{"formula": "Ni3CdZn2Al12 intermetallic", "sg": "P4/mmm", "case": "elements: Cd and Zn", "xc": "r²SCAN", "formation energy E_f of the most favorable Cd–Zn swap defect [eV]": 0.46}